First-principles data

SiC (polytype 3C, space group F-43m, dopant Bi, Si-site dopant occupancy 3.12%, concentration 1.5×10²¹ cm⁻³), neutral dopants arranged periodically, fixed undoped r2SCAN cell, without spin-orbit interaction / HSE06 on r2SCAN geometries (remark: not checked against measurements) / Fermi level above the conduction band edge (undoped host with as many electrons in jellium): 0.668 eV
SiGe (F-43m) with P replacing 3.7% of the Ge atoms (8.7×10²⁰ cm⁻³), neutral dopants arranged periodically in an ordered alloy, fixed undoped r2SCAN cell, without spin-orbit interaction / HSE06 on r2SCAN geometries (remark: not checked against measurements) / Fermi level above the conduction band edge (undoped host with as many electrons in jellium): 0.269 eV
heavily iodine-doped ZnO (P63mc, 2.78% of the oxygen replaced, 1.2×10²¹ dopant atoms/cm³), neutral dopants arranged periodically, fixed undoped r2SCAN cell, without spin-orbit interaction / r2SCAN meta-GGA (remark: not checked against measurements) / Fermi level above the conduction band edge (undoped host with as many electrons in jellium): 1.222 eV
GaN:Sn (P6₃mc) with [Sn] = 9.2×10²⁰ cm⁻³ (2.08% of Ga sites), neutral dopants arranged periodically, fixed undoped r2SCAN cell, without spin-orbit interaction / LAK on r2SCAN geometries (remark: not checked against measurements) / Fermi level above the conduction band edge: 1.064 eV
bulk SnO2 (P42/mnm) in which Ta substitutes for 6.25 mol% of the Sn (dopant density 1.7×10²¹ cm⁻³), neutral dopants arranged periodically, fixed undoped r2SCAN cell, without spin-orbit interaction / r2SCAN meta-GGA (remark: not checked against measurements) / Fermi level above the conduction band edge (undoped host with as many electrons in jellium): 1.587 eV
4H-SiC (space group P6₃mc) in which As replaces 2.08% of the Si atoms (1.0×10²¹ cm⁻³), r2SCAN cell dimensions of the dopant-free crystal, periodic neutral dopants, k site 4-fold coordinated by C, local point group 3m, spin-orbit effects excluded / HSE06 on r2SCAN geometries (remark: not checked against measurements; another form is close in energy, and other methods may prefer it) / Fermi level above the conduction band edge (undoped host with as many electrons in jellium): 0.334 eV
phosphorus-doped germanium (Fd-3m) with a substitutional dopant concentration of 8.1×10²⁰ cm⁻³ (1.85 at.%), periodically repeated neutral dopants, lattice constants fixed at the undoped r2SCAN values, no SOC, L-point conduction band edge / LAK on r2SCAN geometries (remark: not checked against measurements; the Fermi level is uncertain; the sampled k-points may miss some valleys) / Fermi level above the conduction band edge: 0.429 eV
Te-doped InP (F-43m, 6.25% of P sites substituted, 1.2×10²¹ cm⁻³), neutral dopants in a periodic supercell, lattice constants fixed at the undoped r2SCAN+rVV10 values, without SOC / TASK on r2SCAN geometries (remark: not checked against measurements; the sampled k-points may miss some valleys) / Fermi level above the conduction band edge (undoped host with as many electrons in jellium): 0.865 eV
SiC (polytype 3C, space group F-43m, dopant P, C-site dopant occupancy 3.12%, concentration 1.5×10²¹ cm⁻³), neutral dopants arranged periodically, fixed undoped r2SCAN cell, without spin-orbit interaction / r2SCAN meta-GGA (remark: not checked against measurements) / Fermi level above the conduction band edge: 0.610 eV
SiC (polytype 3C, space group F-43m, dopant Te, Si-site dopant occupancy 3.12%, concentration 1.5×10²¹ cm⁻³), ordered neutral dopants, r2SCAN lattice parameters of the pristine host, site symmetry -43m, spin-orbit coupling neglected / TASK on r2SCAN geometries (remark: not checked against measurements; another form is close in energy, and other methods may prefer it) / Fermi level above the conduction band edge (undoped host with as many electrons in rigid bands): 1.031 eV / density of states at the Fermi level (undoped host with as many electrons in rigid bands): 5.2e+21 per eV per cm³
SiC (polytype 3C, space group F-43m, dopant Bi, Si-site dopant occupancy 3.7%, concentration 1.8×10²¹ cm⁻³), neutral dopants arranged periodically, fixed undoped r2SCAN cell, without spin-orbit interaction / TASK on r2SCAN geometries (remark: not checked against measurements) / Fermi level above the conduction band edge (undoped host with as many electrons in jellium): 0.766 eV
ZnO (P63mc) with Ti on 2.78% of the Zn sites (1.2×10²¹ cm⁻³), periodic array of neutral dopants, at the undoped r2SCAN lattice, no spin-orbit coupling / r2SCAN meta-GGA (remark: not checked against measurements) / Fermi level above the conduction band edge (undoped host with as many electrons in rigid bands): 1.677 eV / density of states at the Fermi level (undoped host with as many electrons in rigid bands): 3.1e+21 per eV per cm³